DFT results

Calculations on cubic InSnBi [P-43m, cubic] (on the lattice of AuSnBi) with DFT (LDA) (remark: doubtful) yield an average DOS within approximately ±0.4 eV of the Fermi level of 0.503 states/eV per atom.
Calculations on triclinic Pd10SeS7 [P1, triclinic] (+2% uniaxial strain along [010]) with DFT (r2SCAN) yield an average DOS within approximately ±0.4 eV of the Fermi level of 0.422 states/eV per atom, an elastic strain energy of 1.899 meV atom⁻¹ and a longitudinal stress in uniaxial tension (+) or compression (−) of 1.791 GPa.
Calculations on rhombohedral Mn3Cr5Fe3Si5 [R3m, rhombohedral] (+3% biaxial strain in the (0001) plane, other dimensions held) with r2SCAN+rVV10 (remark: doubtful: the cells may be in different spin or electronic states, so their differences needn't come from the stated change) yield an average DOS within approximately ±0.4 eV of the Fermi level of 0.590 states/eV per atom.
Calculations on orthorhombic Ag3GeS4 [Pmn21, orthorhombic] (+2% uniaxial strain along [001]) with LDA+SOC yield an average DOS within approximately ±0.4 eV of the Fermi level of 0.579 states/eV per atom.
With DFT-PBEsol, we obtain for CsCl-type MnNi (remark: doubtful: the cell's symmetry or starting geometry may have kept it from a lower structure) an average DOS within approximately ±0.4 eV of the Fermi level of 0.902 states/eV per atom, a maximum local spin moment of 3.235 μB, a magnetocrystalline anisotropy energy (positive for an easy axis) of 0.000 meV atom⁻¹, a magnetocrystalline anisotropy energy density (positive for an easy axis) of 0.000 MJ/m³ and an orbital moment of the most magnetic element of 0.014 μB.
With HISS, we obtain for monoclinic NiWSe4 [P2/c, monoclinic] an average DOS within approximately ±0.4 eV of the Fermi level of 0.457 states/eV per atom.
Calculations on tetragonal Ba4Rh2AgAuN2 [I4/mmm, tetragonal] with TM yield an average DOS within approximately ±0.4 eV of the Fermi level of 0.428 states/eV per atom.
Calculations on tetragonal HfTiGa4Al6 [I-42m, tetragonal] with DFT (r2SCAN) yield an average DOS within approximately ±0.4 eV of the Fermi level of 0.382 states/eV per atom.
With DFT (LDA), we obtain for orthorhombic MnAs (manganese arsenide) [Pnma, orthorhombic] an average DOS within approximately ±0.4 eV of the Fermi level of 0.674 states/eV per atom, a spin polarisation in the vicinity of the Fermi level of -39.77 % and a maximum local spin moment of 1.583 μB. Experiment gives MnAs (NiAs type, P63/mmc) an ordered moment of 3.4 μB (for Mn).
Calculations on monoclinic Sc5GeSeS4 [C2/m, monoclinic] (+3.6% biaxial strain in the (010) plane) with hybrid DFT (HSE06) yield an average DOS within approximately ±0.4 eV of the Fermi level of 0.200 states/eV per atom, an elastic strain energy of 27.50 meV atom⁻¹ and a mean in-plane stress (negative in compression) of 5.558 GPa.
With DFT (r2SCAN), we obtain for trigonal W3VMn8 [P3m1, trigonal] (+1.2% biaxial strain in the (0001) plane) an average DOS within approximately ±0.4 eV of the Fermi level of 1.300 states/eV per atom, an elastic strain energy of 5.153 meV atom⁻¹ and a mean in-plane stress (negative in compression) of 5.928 GPa.
With MS2, we obtain for ReWZr2S8 [P3m1] an average DOS within approximately ±0.4 eV of the Fermi level of 0.356 states/eV per atom.
Calculations on tetragonal HfNb5WN7 [I4mm, tetragonal] with DFT-PBEsol yield an average DOS within approximately ±0.4 eV of the Fermi level of 0.389 states/eV per atom.
With DFT (r2SCAN), we obtain for tetragonal GdAg2In [P4/mmm, tetragonal] (P4/mmm order with 33% unlike pairs) an average DOS within approximately ±0.4 eV of the Fermi level of 0.514 states/eV per atom, a spin polarisation in the vicinity of the Fermi level of 13.60 % and a maximum local spin moment of 6.893 μB.
Calculations on monoclinic YMn3Al9 [C2/m, monoclinic] with HISS yield an average DOS within approximately ±0.4 eV of the Fermi level of 0.261 states/eV per atom.
Calculations on hexagonal HfZrCu2Ga2 [P-6m2, hexagonal] (P-6m2 order with 50% unlike pairs) with DFT (r2SCAN) yield an average DOS within approximately ±0.4 eV of the Fermi level of 0.604 states/eV per atom.